At the r2SCAN+rVV10 level, tetragonal niobium oxytribromide in P-421m shows a net magnetic moment of 0.0 μB/atom. According to r2SCAN+U+rVV10, trigonal Cs2LiMoCl6 in P-3m1 has a net magnetic moment of 0.0 μB/atom. According to r2SCAN+U, rhombohedral cadmium hexafluorozirconate in R-3 has a net magnetic moment of 0.0 μB/atom. According to r²SCAN, rhombohedral Cu3Fe2O8 in R3m has a net magnetic moment of 0.2 μB/atom. According to r²SCAN, hexagonal TiAuAl in P63/mmc has a net magnetic moment of 0.0 μB/atom. According to r2SCAN+U, YBiCr2O8 in F222 has a net magnetic moment of 0.2 μB/atom. According to r²SCAN, Li2O in Fm-3m has a net magnetic moment of 0.0 μB/atom. At the r2SCAN+U+rVV10 level, spinel MgRh2O4 in Fd-3m shows a net magnetic moment of 0.0 μB/atom. According to r2SCAN+rVV10, orthorhombic La2HfSeS4 in Pmc21 has a net magnetic moment of 0.0 μB/atom. According to GGA-PBE, orthorhombic SmRu2SiC in Cmcm (remark: 4f moments left out) has a net magnetic moment of 0.0 μB/atom. At the r2SCAN+U level, triclinic ZnVF6 in P-1 (remark: the magnetic order is undecided) shows a net magnetic moment of 0.1 μB/atom. According to r²SCAN, Mg7Ag in P-6m2 has a net magnetic moment of 0.0 μB/atom. According to GGA-PBE, rhombohedral KSr3VAs4 in R3m has a net magnetic moment of 0.0 μB/atom. At the r2SCAN+U+rVV10 level, CsNiICl2 in P4/mmm shows a net magnetic moment of 0.0 μB/atom. According to r²SCAN, monoclinic LiPd2GaO6 in C2/c has a net magnetic moment of 0.0 μB/atom. According to r2SCAN+rVV10, monoclinic Tl2Al4Te9 in C2/m has a net magnetic moment of 0.0 μB/atom. At the GGA-PBE level, orthorhombic Ba2CaAs2 in Ibam shows a net magnetic moment of 0.0 μB/atom. According to HSE, orthorhombic NaTlF4 in Cmmm has a net magnetic moment of 0.0 μB/atom. According to r²SCAN, orthorhombic Mn3Ni3SbAs2 in Imm2 has a net magnetic moment of 1.3 μB/atom. According to r²SCAN, NaYRh4B4 in F222 has a net magnetic moment of 0.0 μB/atom. According to r²SCAN, ScCuGe in P63mc has a net magnetic moment of 0.0 μB/atom. At the r²SCAN level, BaRh3Bi2 in P6/mmm shows a net magnetic moment of 0.0 μB/atom. According to r2SCAN+rVV10, monoclinic Cu2F5 in C2/c has a net magnetic moment of 0.0 μB/atom. At the r²SCAN level, cubic ScTiNi2 in Fm-3m shows a net magnetic moment of 0.0 μB/atom.